Q: What does transition-state theory on optB88-vdW//r²SCAN+rVV10 (no better than guessing on published processes) give for the initial uptake of methoxo(methyl)bis(methylcyclopentadienyl)hafnium after the inhibitor 3-hexyne (100 Pa; a layer with a one-molecule gap in each cell wherever it stays) on bare W(110) versus amorphous Si3N4 with 4.3 NH2 and 4.3 NH per nm² (precursor at 10 Pa) (remark: r2SCAN+rVV10 missed its lab check on sticking probabilities; first steps on ideal surfaces, not a film's selectivity; one patch of a glass that a learned potential made; the slab has a lower form; this approach missed its lab check on selectivity; uptake on W(110) is rough)?
A: The log10 of the uptake rate on W(110) over that on Si3N4 (150 °C) is -0.8, the log10 of the uptake rate on W(110) over that on Si3N4 (250 °C) is -0.5 and the log10 of the uptake rate on W(110) over that on Si3N4 (350 °C) is -0.3.